First-principles data

DD-RSH-CAM gives chlorine at an interstitial site in wurtzite ZnO (space group P63mc, hexagonal) a nearest-neighbour Cl–O distance, charge state +1 of 1.62 Å and a nearest-neighbour Cl–Zn distance, charge state -1 of 2.18 Å.
DD-RSH-CAM predicts that chlorine at an interstitial site in wurtzite BeO (space group P63mc, hexagonal) has a nearest-neighbour Cl–O distance, charge state +3 of 1.54 Å.